Calculated properties

* Ta7Mo in I4/mmm, +1.5% biaxial strain in the (001) plane: WC density of electronic states g(E) within roughly 0.2 eV on either side of the Fermi level 1.196 states/eV per atom
* AgCu in P4/mmm, -2.25% uniaxial strain along [110], other dimensions held: OFR2 density of electronic states g(E) within roughly 0.2 eV on either side of the Fermi level 0.277 states/eV per atom, mean carrier speed at the Fermi energy 10.17 10⁵ m/s, strain energy 4.199 meV atom⁻¹, uniaxial stress (tension positive) -3.994 GPa
* NbS in P-6m2: r²SCAN+rVV10+SOC density of electronic states g(E) within roughly 0.2 eV on either side of the Fermi level 0.594 states/eV per atom, mean carrier speed at the Fermi energy 5.828 10⁵ m/s
* Au3Cu2 in R-3m: r²SCAN+SOC density of electronic states g(E) within roughly 0.2 eV on either side of the Fermi level 0.291 states/eV per atom
* CsFe2Sb2 in I4/mmm: r²SCAN+SOC density of electronic states g(E) within roughly 0.2 eV on either side of the Fermi level 0.516 states/eV per atom, largest on-site spin moment 2.393 μB, largest single-atom μ_orb (magnitude) 0.066 μB
* MnPd2Al4 in R-3m: hybrid DFT (HSE06) density of electronic states g(E) within roughly 0.2 eV on either side of the Fermi level 0.209 states/eV per atom, spin polarisation in the vicinity of the Fermi level 27.70 %, largest on-site spin moment 3.921 μB
* Cu8SnGe in P422, +1% uniaxial strain along [110]: PBEsol+SOC density of electronic states g(E) within roughly 0.2 eV on either side of the Fermi level 0.271 states/eV per atom, strain energy 0.489 meV atom⁻¹, uniaxial stress (tension positive) 1.148 GPa
* AuAg6 in R-3m, at 7.5 GPa: DFT-PBEsol density of electronic states g(E) within roughly 0.2 eV on either side of the Fermi level 0.265 states/eV per atom
* BaAu in Pnma, +0.75% uniaxial strain along [010]: DFT (r2SCAN) density of electronic states g(E) within roughly 0.2 eV on either side of the Fermi level 0.631 states/eV per atom, strain energy 0.128 meV atom⁻¹, uniaxial stress (tension positive) 0.147 GPa
* GaPbBi2 in Fm-3m: DFT-PBEsol (remark: doubtful) density of electronic states g(E) within roughly 0.2 eV on either side of the Fermi level 0.659 states/eV per atom, mean carrier speed at the Fermi energy 9.365 10⁵ m/s
* GeTi2C2Sn in I-4m2, on the lattice of GeSi2C2Sn: DFT (r2SCAN) density of electronic states g(E) within roughly 0.2 eV on either side of the Fermi level 0.221 states/eV per atom
* TiWMn in I4mm, +1% biaxial strain in the (110) plane: DFT (LDA) density of electronic states g(E) within roughly 0.2 eV on either side of the Fermi level 0.450 states/eV per atom, mean carrier speed at the Fermi energy 5.130 10⁵ m/s
* NpAsS in P4/nmm, +1% biaxial strain in the (001) plane: r²SCAN+SOC density of electronic states g(E) within roughly 0.2 eV on either side of the Fermi level 0.674 states/eV per atom, largest on-site spin moment 3.534 μB, largest single-atom μ_orb (magnitude) 1.424 μB
* W2Si3Ge in Amm2, +1.2% uniaxial strain along [100]: LAK density of electronic states g(E) within roughly 0.2 eV on either side of the Fermi level 0.072 states/eV per atom
* TiFe2Cd in P4/mmm: r²SCAN+SOC (remark: doubtful) density of electronic states g(E) within roughly 0.2 eV on either side of the Fermi level 0.880 states/eV per atom, largest on-site spin moment 2.681 μB, largest single-atom μ_orb (magnitude) 0.059 μB
* Ti6C in P-31m: DFT (LDA) density of electronic states g(E) within roughly 0.2 eV on either side of the Fermi level 0.992 states/eV per atom